DFT results

Q: What does r²SCAN+U give for ilmenite-type sodium manganese trichloride (at 300 K)?
A: The phononic part of the thermal conductivity is 1.4 W m⁻¹ K⁻¹, the κ_lat without phonon-isotope scattering is 1.4 W m⁻¹ K⁻¹, the lattice thermal conductivity including grain-boundary scattering (100 nm grains) is 1.1 W m⁻¹ K⁻¹, the lattice contribution to the thermal diffusivity is 0.81 mm²/s, the volumetric specific heat at constant volume is 1.68 MJ/(m³ K) and the heat-capacity-weighted anharmonic phonon linewidth as a percentage of frequency is 5.4.

Q: What does r²SCAN give for Ba2SrSc2O6 (#139) (at 600 K)?
A: The κph ∥ a is 2.6 W m⁻¹ K⁻¹, the κ_lat (b axis) is 2.6 W m⁻¹ K⁻¹ and the lattice thermal conductivity along [001] is 1.4 W m⁻¹ K⁻¹.

Task: estimate the r²SCAN result for Sr4OF6 (#137) (at 300 K).
Answer: phononic part of the thermal conductivity 5.1 W m⁻¹ K⁻¹, κ_lat without phonon-isotope scattering 5.2 W m⁻¹ K⁻¹, lattice thermal conductivity including grain-boundary scattering (100 nm grains) 3.5 W m⁻¹ K⁻¹, lattice contribution to the thermal diffusivity 2.4 mm²/s, volumetric specific heat at constant volume 2.13 MJ/(m³ K) and heat-capacity-weighted anharmonic phonon linewidth as a percentage of frequency 2.5

Task: estimate the r²SCAN result for Tl2TiO3 (#62) (at 300 K).
Answer: κph ∥ a 0.80 W m⁻¹ K⁻¹, κ_lat (b axis) 1.5 W m⁻¹ K⁻¹ and lattice thermal conductivity along [001] 0.80 W m⁻¹ K⁻¹